Calculated properties

antipolar o-HfO<sub>2</sub> (Pbca) with Ce substituted at 12.5% of the cation sites, clamped to the polar phase's (001) plane at 0% biaxial strain, in its own lowest orientation, one quasi-random Hf28Ce4O64 cell by r2SCAN+rVV10 -> mean Bader charge on Ce atoms 2.41 e, mean Bader charge on Hf atoms 2.73 e, mean Bader charge on O atoms -1.35 e